reaction Rh(cyclo[CCH2CH2CHCHCH2CH2CH])(EtCp)* → Rh(EtCp)* + cyclo[CCH2CH2CHCHCH2CH2CH]* on Rh(100) by harmonic transition-state theory on optB88-vdW//rev-vdW-DF2 (remark: the same calculation in rev-vdW-DF2 missed its lab check on barriers; an adsorbate's ring lies on the surface, and has nearly left its metal; a much lower path may exist; DFT didn't follow the whole path; the saddle is mainly another motion than the bond's breaking) → log₁₀ of the forward rate constant kf (s⁻¹) at 200 °C -4.6, log₁₀ of the forward rate constant kf (s⁻¹) at 300 °C -1.5, log₁₀ of the forward rate constant kf (s⁻¹) at 400 °C 0.7
reaction Ir(hfac)(CO)2* → Ir(CO)2* + hfac* on Ir(111) precovered with 5.6 CO per nm², 1.61 nm² cell, hfac: hexafluoroacetylacetonate by harmonic transition-state theory on optB88-vdW//rev-vdW-DF2 (remark: the same calculation in rev-vdW-DF2 missed its lab check on clean surfaces' barriers; DFT didn't follow the whole path; may be too fast, as any rise to the separated fragments isn't counted) → log₁₀ of the forward rate constant kf (s⁻¹) at 200 °C 5.9, log₁₀ of the forward rate constant kf (s⁻¹) at 300 °C 7.2, log₁₀ of the forward rate constant kf (s⁻¹) at 400 °C 8.0, log10 of the reactive sticking coefficient at 300 °C, neglecting site blocking by the layer 0.0